Q: What does r²SCAN give for Ag at the Σ5 (310)[001] symmetric tilt grain boundary in bcc W (most stable site, one solute atom per 0.79 nm²)?
A: The solute-to-nearest-W distance for the Ag solute is 2.59 Å, the Bader charge on the Ag solute atom is -0.56 e and the silver solute atomic volume from Voronoi analysis is 17.5 Å^3.